DFT results

We ran r²SCAN on MgSc3CrZr3N8 (space group Pmmm) and found that its lowest plasma energy ħω_p over all polarisations is 3.37 eV, its second-highest principal plasma energy divided by the highest is 0.94, its flat-surface solar absorptance is 57 %, its luminous transmittance in daylight (10 nm film) is 79 %, its localised surface plasmon Q factor (−ε_1/ε_2) for 633 nm light is 0.00 and its power reflection coefficient at 633 nm is 13 %. We ran vdW-DF-cx on NbS3 (space group P21/m) and found that its ρ is 4.43 g/cm³ and its DOS(E_F) is 0.281 per eV per atom. In experiments on NbS3 (distorted ZrSe3 type, P-1), the density is 4.143 g/cm³. When CuAu-I-type MnPd (u: 8.0, j: 1.1, double counting: fixed, bands: r2scan, kelvin: 600, wavelength: 5000) is calculated with r²SCAN+DMFT at 600 K with U = 8 eV, J = 1.1 eV and a fixed double counting, the E_g from paramagnetic DMFT optics is 0.0 eV, the reflectance at a wavelength of 5000 nm from dynamical mean-field theory is 86 %, the DMFT-calculated linear absorption coefficient for 5000 nm light is 30.2 per μm, the ratio of DMFT to DFT optical spectral weight up to 0.5 eV is 41 %, the DMFT-calculated solar-weighted absorptance of the optically smooth metal is 37 % and the visible light transmittance of a 10 nm metal film (DMFT) is 17 %. When YGe2Si6O (space group R-3m) is calculated with r²SCAN, the shear modulus of elasticity is 67 GPa and the Young's modulus is 163 GPa. We ran DD-r²SCANH with spin-orbit coupling on KVWO6 (space group P212121) and found that its bandgap difference (lowest direct − fundamental, DD-r2SCANH) is 0.03 eV. We ran r²SCAN on SrC6Br (space group P-6m2) and found that its V/N is 15.3 Å³/atom. We ran r²SCAN on Pt2InSbSe2 (space group P21) and found that its ρ is 10.30 g/cm³, its energy relative to the most stable decomposition products is -9 meV per atom, its E_coh is 4.12 eV/atom and its DOS(E_F) is 0.10 per eV per atom. We ran r²SCAN+rVV10 on Bi5Pd2Ge3Sb5O30 (space group P312) and found that its shear modulus of elasticity is 71 GPa and its Young's modulus is 186 GPa.